Rb4Ca3Br10 (I4/mmm) was studied in r2SCAN+rVV10, where its me* (∥ ab) equals 0.38 mₑ and its electron effective mass me* along the c direction equals 0.40 mₑ. Within r2SCAN+rVV10, RbLiZrSe3 (P21/m) is found to have an electron effective mass me* along the b direction of 0.35 mₑ and a conduction-band effective mass along a of 2.7 mₑ. RbSrAsCl6 (P312) was studied in r2SCAN+rVV10, where its me* (∥ ab) equals 2.1 mₑ and its electron effective mass me* along the c direction equals 1.2 mₑ. Within r2SCAN meta-GGA, BaSr(SeO3)2 (R-3) is found to have a me* (∥ ab) of 1.9 mₑ and an electron effective mass me* along the c direction of 5.4 mₑ. NaGaNpO5 (sodium gallium neptunium oxide) (C2/c) was studied in r2SCAN meta-GGA, where its electron effective mass at 4° from the c axis equals 1.6 mₑ, its electron effective mass me* along the b direction equals 7.3 mₑ and its electron effective mass m* along a direction tilted 4° from the reciprocal axis a* equals 14 mₑ. Within r2SCAN meta-GGA, Ba2VS3F2 (Pnma) is found to have a conduction-band effective mass along a of 4.2 mₑ and an electron effective mass me* along the c direction of 12 mₑ. Within r2SCAN meta-GGA, Ba4Ta2WO12 (barium tantalum tungsten oxide) (R3m) is found to have a me* (∥ ab) of 1.1 mₑ and an electron effective mass me* along the c direction of 6.7 mₑ. Within r2SCAN meta-GGA, RbK2NpF6 (rubidium potassium neptunium fluoride) (P2_1/c) is found to have a conduction-band effective mass at 2° from the normal to the (001) plane of 0.57 mₑ and an effective electron mass m*e (⊥ to that direction) of 0.58 mₑ. Within r2SCAN+U, Rb2ZnCo3F12 (rubidium zinc cobalt fluoride) (P-1) is found to have an electron effective mass at 5° from the c axis of 21 mₑ and an effective mass of electrons at an angle of 16° to the crystallographic b axis of 38 mₑ. Within r2SCAN+rVV10, C22H32N2O11 (P1) is found to have a conduction-band effective mass at 15° from [1−10] of 4.8 mₑ, a conduction-band effective mass at 23° from [110] of 7.0 mₑ and a conduction-band effective mass at 18° from the normal to the (001) plane of 12 mₑ. C6H6N2O5 (P-1) was studied in r2SCAN+rVV10, where its electron effective mass at 4° from the a axis equals 0.85 mₑ, its conduction-band effective mass at 11° from [1−1−1] equals 8.0 mₑ and its conduction-band effective mass at 5° from [01−1] equals 21 mₑ. C16H12Cl2HgN4O2 (P-1) was studied in r2SCAN+rVV10, where its electron effective mass at 26° from the a axis equals 1.7 mₑ and its conduction-band effective mass at 7° from [110] equals 2.6 mₑ. Within r2SCAN meta-GGA, MgP4O11 (P21/c) is found to have an electron effective mass me* along the b direction of 0.52 mₑ, an electron effective mass at 7° from the c axis of 0.56 mₑ and an electron effective mass m* along a direction tilted 7° from the reciprocal axis a* of 0.64 mₑ. Within r2SCAN+rVV10, Cs2RbAlAs2 (cesium rubidium aluminum arsenide) (Ibam) is found to have a conduction-band effective mass along a of 0.17 mₑ, an electron effective mass me* along the b direction of 0.25 mₑ and an electron effective mass me* along the c direction of 0.28 mₑ. Within r2SCAN meta-GGA, Na4CuAgAs2 (sodium copper silver arsenide) (C2/m) is found to have an electron effective mass at 8° from the c axis of 0.20 mₑ, an electron effective mass m* along a direction tilted 8° from the reciprocal axis a* of 0.51 mₑ and an electron effective mass me* along the b direction of 0.78 mₑ. C10H10Cl4MnN2 (C2/c) was studied in r2SCAN+rVV10, where its conduction-band effective mass at 20° from [10−1] equals 6.8 mₑ, its conduction-band effective mass at 25° from [101] equals 14 mₑ and its electron effective mass me* along the b direction equals 15 mₑ.